First-principles data

zinc blende InP, O–H defect pair (O_P–H_i), charge +1, spin 1/2, about C3v symmetry, nucleus: In with 4 P at 2.55 to 2.56 Å, 6.19 Å from the atom with the most spin, mean of 3 alike by PBEsol on HSE06 geometries (remark: this charge is never the stable one; the isotropic part lacks core polarization) => isotropic ¹¹⁵In hyperfine coupling a 87.0 MHz, axial ¹¹⁵In hyperfine coupling b (A∥ = a + 2b) 5.90 MHz
Si3≡Si• dangling bond near the Al2O3/Si(001) interface, 0.5 Å into the Si from interface 2, the lower (001) face of Si against Al2O3, total charge 0, reaction: among the atoms of Si-Cl + H2O, a step that breaks Si-Cl, Al-O and O-H and forms Si-O, Al-Cl and O-H by RPBE + transition-state theory with a kT/h prefactor (remark: one path at one site in one model; a more direct path may be much lower; the products have a lower arrangement; not checked against measurements) => log10 of the zero-point-corrected reverse rate per second (at 125 °C) 1.5, log10 of the zero-point-corrected reverse rate per second (at 400 °C) 6.4
amorphous-phase ZrSiO4, one H2 molecule, at one cell's lowest site, centred 2.81 Å from the nearest atom of the undisturbed glass, closest contact H to O 2.61 Å by r2SCAN+rVV10 (remark: not checked against measurements; a learned potential made the glass) => solution energy (from the free gas, negative if bound) -0.13 eV, zero-point correction to the solution energy 0.07 eV
a-In-Ga-O (cation ratio In:Ga = 2:1), O atom (bonded to 2 In and 2 Ga at 1.90 to 2.22 Å), defect-free, quenched sample 4 by HSE06 on r2SCAN geometries (remark: such values missed their lab check; a learned potential made the glass) => quadrupole coupling C_Q of ¹⁷O 1.46 MHz
a-In-Ga-O (cation ratio In:Ga = 3:1), random atom, defect-free by r2SCAN ΔSCF (remark: not checked against measurements; a learned potential made the glass) => core-level O 1s binding-energy shift (relative to its element's mean in the defect-free film, mean over 64 sites) 0.11 eV, core-level O 1s binding-energy shift (relative to its element's mean in the defect-free film, lowest of 64 sites) -0.73 eV, core-level O 1s binding-energy shift (relative to its element's mean in the defect-free film, highest of 64 sites) 1.00 eV, scatter (1σ) of the core-level O 1s binding-energy shift (over 64 sites) 0.37 eV, core-level O 1s binding-energy shift (relative to its element's mean in the defect-free film, mean over the 12 sites where it's bonded to 2 In and 1 Ga) 0.16 eV, core-level O 1s binding-energy shift (relative to its element's mean in the defect-free film, mean over the 6 sites where it's bonded to 2 In and 2 Ga) 0.33 eV
conversion of adsorbed HCOOH to adsorbed HCOO plus adsorbed hydrogen on Ir(111) covered beforehand by 1.9 hfac per nm², 1.61 nm² cell, hfac: hexafluoroacetylacetonate by harmonic transition-state theory on RPBE//rev-vdW-DF2 => log10 of the backward rate constant in s⁻¹ (300 °C, per site at unit coverages) 7.4
one bromine atom introduced into the amorphous Ti37Al27C36 structure, in one cell, at the highest saddle of the easiest endless path, with nearby atoms Ti 2.43, Al 2.45, Al 2.52, Ti 2.77 Å away, without zero-point energy by r2SCAN (remark: not checked against measurements; the glass itself settled at a site, which makes this unsure; a most stable site has a host atom moved to another place, and a lower one may have been missed; the chain of hops may not join up in DFT; for H in metallic glasses such barriers are mostly above the measured ones; a learned potential made the glass) => activation energy of diffusion 3.36 eV
the reaction N2O* → NO* + N* on Ru(0001) precovered with 9.8 CO per nm², 1.02 nm² cell by r2SCAN+rVV10//rev-vdW-DF2 (remark: not checked against measurements) => reaction energy (each species adsorbed separately) -1.77 eV
N-on-O substitution close to the Al2O3/Al0.25Ga0.75N(0001) heterointerface, 4.7 Å into the amorphous Al2O3 from interface 1, the Ga face, (0001), of Al0.25Ga0.75N against Al2O3, at a site bonded to 3 Al by TASK (remark: one site in one model; a metastable level in HSE06; includes a wider rearrangement of the stack; the same calculation in HSE06 missed its lab check) => transition level above valence band of Al0.25Ga0.75N (+2/+1) 0.76 eV
MoP(PF3)2* dissociation to Mo(PF3)2* and P* on the Mo/N termination of β-Mo2N(001) by harmonic transition-state theory on optB88-vdW//rev-vdW-DF2 (remark: the same calculation in rev-vdW-DF2 missed its lab check on barriers; the saddle has no imaginary mode on a rigid slab) => log10 of the forward rate constant in s⁻¹ (200 °C) 12.1, log10 of the forward rate constant in s⁻¹ (300 °C) 12.2, log10 of the forward rate constant in s⁻¹ (400 °C) 12.3, log10 of the backward rate constant in s⁻¹ (300 °C, per site at unit coverages) 9.8
low-k organosilicate glass (SiCOH) with a 1:3 CH3:Si ratio (Si30C10O55H30 supercell), reaction Si-CH3 + HBr → Si-Br + CH4 of one molecule with one Si-CH3 bond, at one 1.83 Å bond picked as typical, with the attacked Si bonded to 3 O and 1 C, and the leaving C to 3 H and 1 Si at angles of 110°, 110° and 112° to the bond by PBE0-D3(BJ) on r2SCAN+rVV10 geometries (remark: not checked against measurements; the glass is a bond-switching model) => energy of the molecule beside the bond before it reacts (relative to the free gas and the empty glass) 0.07 eV
an O vacancy near the interface of orthorhombic Hf0.5Zr0.5O2(100) on amorphous Al2O3, 5.1 Å into the amorphous Al2O3 from interface 1, total charge +1, reaction: H in the O vacancy → the vacancy + H on a nearby anion by r2SCAN (remark: one path at one site in one model; an end point may not be fully relaxed; not checked against measurements) => forward barrier 3.05 eV, reverse barrier 0.31 eV, reaction energy (final less initial state) 2.74 eV
In4AsP3 (P-43m), interstitial Li, an ordered alloy by DD-RSH-CAM (remark: a lower state may be missing; this method missed its lab check) => highest stable charge 1 e, lowest stable charge 0.00 e
interstitial oxygen near the interface of an Al2O3 layer on Ga-terminated GaAs(001), 0.7 Å into the GaAs from interface 2, the lower cation-terminated (001) face of GaAs against Al2O3, bonded to 4 Al at charge 0, bonded to 2 Al at charge -2 by HSE06 (remark: one site in one model; its depth differs with its charge) => net spin moment (charge state -2) 0.00 μB, length of the O atom's shortest bond, to Al (charge state -2) 1.732 Å, intrinsic atomic orbital (IAO) charge of the O atom (charge state -2) -0.95 e
a-Ga-Zn-O (cation ratio Ga:Zn = 2:1), O atom (of a hydroxyl; neighbours Zn at 1.91 Å (which has 4 O), Ga at 2.03 Å (5 O); H at 0.974 Å; 0.97 Å from the defect) at interstitial H (charge +1; as a hydroxyl; nearest metals Zn at 2.4 Å, Zn at 2.5 Å, Ga at 2.6 Å, Zn at 2.7 Å and Ga at 3.0 Å) by r2SCAN (remark: such values missed their lab check; a learned potential made the glass; includes a lasting rearrangement of the glass; the sign means little, as η is near 1) => quadrupole coupling C_Q of ¹⁷O 5.95 MHz, field-gradient asymmetry η 0.80
Rh1 Si1 (Pnma), Nb in an interstitial position (Nb_i) by RPBE on r2SCAN geometries (remark: not checked against measurements; it pushes an atom of Rh off its site) => solution energy (against bulk Nb) 3.44 eV
isolated Sb adatom at a close-packed step edge of V(110) by transition-state theory on r2SCAN+rVV10 with PBEsol's prefactor (remark: this method missed its lab check on barriers) => rate per path of hopping on the terrace (25 °C) 4.1e+06 s⁻¹, rate per path of hopping on the terrace (100 °C) 5.3e+07 s⁻¹, rate per path of hopping on the terrace (250 °C) 1e+09 s⁻¹, rate per path of hopping on the terrace (400 °C) 5.1e+09 s⁻¹
Si(110) surface with each topmost Si atom bonded to one H atom, etch step (*Si)(*SiH)2SiH → the surface without it + SiH2(g) (SiH2 leaving, with its neighbour's H), 1.25 nm² cell by r2SCAN+rVV10 (remark: a structure isn't fully relaxed; the saddle covers only part of the step) => Si-H distance at the transition state (a bond that the reaction forms) 1.59 Å, Si-H distance at the transition state (a bond that the reaction breaks) 2.43 Å, Si-Si distance at the transition state (a bond that the reaction breaks, shortest of 3) 2.35 Å, Si-Si distance at the transition state (a bond that the reaction breaks, longest of 3) 2.57 Å, lower bound on the transition state's imaginary frequency 637 cm-1
W (Im-3m), step along [0-11] (that of faces tilted towards (100)) on the (211) surface, unreconstructed, one layer high, from the vicinal (411) surface with terraces 4.6 Å wide by PBEsol (remark: such dipoles came out smaller than the few measured ones) => step dipole moment per period (positive if it lowers the work function) 0.159 D
orthorhombic Sb2Se3, B at the Se position (BSe), on the 4c site with 5 Sb neighbours at a mean 3.00 Å by HSE06 => transition level above valence band (+3/+1) 0.98 eV, transition level below conduction band (+3/+1) 0.46 eV, transition level above valence band (+1/-3) 1.08 eV, transition level below conduction band (+1/-3) 0.37 eV
interstitial N at the metastable form of the coincidence interface of NiAl(110) with N-terminated wurtzite AlN(000-1), one solute atom per 0.93 nm², matched at 8:11 surface cells, rotated by 12.4°, AlN strained by 3.7% and -2.7% by r2SCAN (remark: this method missed its lab check; an idealized interface, with no sites tried inside the AlN; the clean interface may be only metastable; may depend strongly on the coverage; the conductor would break within itself first; the fracture surfaces are metastable; includes a transfer of charge that parted faces wouldn't have) => Rice-Wang change in the work of separation per solute atom (negative if embrittling) (solute on the AlN fracture surface) 0.27 eV, change in the work of separation per area (solute on the AlN fracture surface) 0.05 J/m²
reaction Rh(Cp)* → Rh(cyclo[CCHCHCHCH])* + H* on Al/Rh-terminated RhAl(110) precovered with 3.0 Cl per nm², 1.01 nm² cell by optB88-vdW//rev-vdW-DF2 (remark: the same calculation in rev-vdW-DF2 missed its lab check on clean surfaces' barriers) => activation barrier from the adsorbed reactant 1.53 eV, reverse activation barrier from the separately adsorbed products 1.03 eV
Ruddlesden-Popper Ba4Ti3O10, (001) film at -2% biaxial strain, space group I4/mmm, the ideal Ruddlesden-Popper cell's axes a ≤ b by LDA (remark: not checked against measurements; functionals disagree on whether it's polar; the soft mode is very sensitive to the pseudopotentials) => ionic polarization from formal charges 0.0 μC/cm²
single Si vacancy in the near-interface region of HfO2 on (001)-oriented Si, 4.6 Å into the Si from interface 2, the lower (001) face of Si against HfO2, at a site bonded to 4 Si by HSE06 (remark: one site in one model; a nearby site is lower; a lower state of another sort isn't counted; the defect moves or rebonds away from this site; not converged with the cell's size; this method missed its lab check) => transition level above valence band of amorphous HfO2 (-1/-2) 3.79 eV, transition level below conduction band of amorphous HfO2 (-1/-2) 1.76 eV
α-cristobalite SiO2(101) with a single-silanol density of 4.9 nm⁻², band of the antisymmetric C-H stretch of CH2 bonded to C and Mo (mixed with the antisymmetric C-H stretch of CH3 bonded to C; one mode per cell) at the reacting site after the step O-MoCl4* + AlEt3 → O-MoEtCl3* + AlEt2Cl (earlier: MoCl5 binds at O-H and loses Cl as HCl), 1.6 nm² cell by rev-vdW-DF2 (remark: such values missed their lab check in r2SCAN+rVV10; the product may have lower forms) => harmonic wavenumber 3036 cm-1
a-InGaZnO (In:Ga:Zn = 3:1:1), In atom (bonded to 6 O at 2.13 to 2.26 Å), defect-free, quenched sample 6 by r2SCAN (remark: such values missed their lab check, which had only other elements; a learned potential made the glass) => quadrupole coupling C_Q of ¹¹⁵In 130 MHz, field-gradient asymmetry η 0.46
a 5-atom Zn cluster on monolayer h-BN, lowest form found, unreacted with the surface by r2SCAN+rVV10 (remark: this method missed its lab check; a larger cell may hold a lower, longer shape) => binding energy per atom against isolated adatoms (positive if bound) 0.32 eV, energy to detach one atom as an isolated adatom 0.32 eV, energy per atom relative to the bulk metal 1.22 eV, binding energy per atom against free atoms (positive if bound) 0.46 eV, energy to split into adsorbed clusters of 3 and 2 atoms 0.99 eV
excess Bi atom in non-crystalline Ta40W35Si25, relaxed from the largest voids, mean over sites by r2SCAN (remark: this method missed its lab check; a learned potential made the glass; other atoms move most in some hops; the glass settled further at some sites; some hops don't start from their lowest state; single hops understate the barrier to diffusion) => barrier of the easiest single hop 1.52 eV, solution energy at the easiest hop's saddle (against bulk Bi) 4.92 eV
bare Ta(110), F atom (in F4Mo; bonded to Mo, and to Ta of the surface; one of 4 alike) of reacted MoF6 (split into F4Mo (on Ta) and 2 × F (on Ta)), coverage 0.81 per nm² by PBEsol ΔSCF on r2SCAN+rVV10 geometries (remark: its lab check passed, but had no case like this; other products may be lower) => core-level F 1s binding energy (from the Fermi level, calibrated to one measured line) 684.66 eV
C-type Sc2O3, Br at the O position (BrO) by HSE06 (remark: a charge may not be stable; the host's gap may be too narrow; this method missed its lab check) => transition level above valence band (+2/+1) 0.62 eV, transition level below conduction band (+2/+1) 5.09 eV
ScF3(100) at its fivefold site, ligand transfer F* + BCl3 → Cl* + BFCl2, which hands Cl to a top Sc atom (originally bonded to 5 F; already with 2 Cl in place of as many F), 1.62 nm² cell by rev-vdW-DF2//r2SCAN+rVV10 (remark: r2SCAN+rVV10 missed its lab check on barriers; a higher saddle may lie on the way; other bonds change too; the saddle covers only a later part of the step; the saddle covers only part of the step) => reverse barrier (from the adsorbed products) 0.81 eV
W6 cluster adsorbed on the clean (-111) surface of monoclinic ZrO2, lowest flat-lying form by r2SCAN+rVV10 => shortest W-W distance within the cluster 2.25 Å, shortest distance to a surface O atom 2.00 Å, net Bader charge on the cluster 1.23 e, net Hirshfeld spin moment on the cluster 0.0 μB, adhesion energy against the free cluster frozen in this shape (positive if bound) 10.60 eV